DFT results

intermetallic Ti4MnRh (P4/mmm, no. 123) / DFT-r2SCAN / interband contribution to ε2 at 0.5 eV: 90 / interband contribution to ε2 at 0.75 eV: 59 / interband contribution to ε2 at 1 eV: 36 / interband contribution to ε2 at 1.25 eV: 29 / interband contribution to ε2 at 1.5 eV: 28 / interband contribution to ε2 at 2 eV: 28
intermetallic Sc2Pd (P-62m, no. 189) / DFT-r2SCAN / interband contribution to ε2 at 3 eV: 9.7 / interband contribution to ε2 at 5 eV: 8.3
intermetallic YZrIr (P-62m, no. 189) / DFT-r2SCAN / interband contribution to ε2 at 3 eV: 14 / interband contribution to ε2 at 5 eV: 9.4
LaAc3N4 (Cmmm) / DFT-r2SCAN / interband contribution to ε2 at 3 eV: 2.8 / interband contribution to ε2 at 5 eV: 5.3
Sc4CoGe8 (Pmm2) / DFT-r2SCAN / interband contribution to ε2 at 0.5 eV: 90 / interband contribution to ε2 at 0.75 eV: 55 / interband contribution to ε2 at 1 eV: 39 / interband contribution to ε2 at 1.25 eV: 26 / interband contribution to ε2 at 1.5 eV: 20 / interband contribution to ε2 at 2 eV: 20
intermetallic YPtIn (P-62m, no. 189) / DFT-r2SCAN / interband contribution to ε2 at 0.5 eV: 34 / interband contribution to ε2 at 0.75 eV: 23 / interband contribution to ε2 at 1 eV: 22 / interband contribution to ε2 at 1.25 eV: 19 / interband contribution to ε2 at 1.5 eV: 18 / interband contribution to ε2 at 2 eV: 17
intermetallic Sc8Co2Ru (C2/m, no. 12) / DFT-r2SCAN / interband contribution to ε2 at 0.5 eV: 46 / interband contribution to ε2 at 0.75 eV: 31 / interband contribution to ε2 at 1 eV: 21 / interband contribution to ε2 at 1.25 eV: 21 / interband contribution to ε2 at 1.5 eV: 22 / interband contribution to ε2 at 2 eV: 19
Ti3O (titanium oxide) (P-31c, no. 163) / DFT-r2SCAN / interband contribution to ε2 at 0.5 eV: 32 / interband contribution to ε2 at 0.75 eV: 44 / interband contribution to ε2 at 1 eV: 40 / interband contribution to ε2 at 1.25 eV: 35 / interband contribution to ε2 at 1.5 eV: 28 / interband contribution to ε2 at 2 eV: 24
intermetallic Sc2NbRu3 (Cmmm, no. 65) / DFT-r2SCAN / interband contribution to ε2 at 3 eV: 23 / interband contribution to ε2 at 5 eV: 15
intermetallic TiCo2 (P63/mmc, no. 194) / DFT-r2SCAN / interband contribution to ε2 at 0.5 eV: 103 / interband contribution to ε2 at 0.75 eV: 82 / interband contribution to ε2 at 1 eV: 54 / interband contribution to ε2 at 1.25 eV: 44 / interband contribution to ε2 at 1.5 eV: 32 / interband contribution to ε2 at 2 eV: 23
HfCo2RuB (hafnium cobalt ruthenium boride) (P4/mmm, no. 123) / DFT-r2SCAN / interband contribution to ε2 at 3 eV: 22 / interband contribution to ε2 at 5 eV: 12
ScCoGe (P-62m) / DFT-r2SCAN / interband contribution to ε2 at 0.5 eV: 18 / interband contribution to ε2 at 0.75 eV: 24 / interband contribution to ε2 at 1 eV: 21 / interband contribution to ε2 at 1.25 eV: 20 / interband contribution to ε2 at 1.5 eV: 19 / interband contribution to ε2 at 2 eV: 18